Computed values

Calculations on HfLa2N2S2 (I41/acd) with r²SCAN yield a mean atomic volume of 19 Å³/atom.
With r²SCAN, we obtain for CsMgN3W (C2221) a mean atomic volume of 23 Å³/atom.
Calculations on BiSbO2S (P21/m) with r2SCAN+D4 yield a mean atomic volume of 20 Å³/atom.
Calculations on Ga6InSe10 (R32) with r2SCAN+rVV10 yield a mean atomic volume of 26 Å³/atom.
Calculations on ZnAl32Sn15Te16 (P-4) with HSEsol yield a mean atomic volume of 30 Å³/atom.
Calculations on Ac3BeN3 (P4/mmm) with r²SCAN yield a mean atomic volume of 19 Å³/atom.
With r²SCAN, we obtain for BaSr2Ca2Si2N6 (C2/c) a mean atomic volume of 16 Å³/atom.
With r²SCAN, we obtain for L12 NiPt3 (Pm-3m) a mean atomic volume of 14 Å³/atom.
Calculations on Hg4Ta13Ti3 (Pmm2) with GGA-PBEsol yield a mean atomic volume of 18 Å³/atom.
Calculations on BaCuPt4 (P-6m2) with r²SCAN yield a mean atomic volume of 19 Å³/atom.
With r2SCAN+rVV10, we obtain for AsB2PS6 (R3) a mean atomic volume of 20 Å³/atom.
With HSE, we obtain for BaCu12O16Sr3 (Immm) a mean atomic volume of 14 Å³/atom.
Calculations on IrNi12Pt3Sc6Si7 (R3m) with r²SCAN yield a mean atomic volume of 14 Å³/atom.
With r2SCAN+rVV10, we obtain for CsSbSe3 (P21) a mean atomic volume of 35 Å³/atom.
With r2SCAN+D4, we obtain for BiLi2S4Sb (Pmn21) a mean atomic volume of 23 Å³/atom.
Calculations on TaS5 (P21/m) with r2SCAN+D4 yield a mean atomic volume of 22 Å³/atom.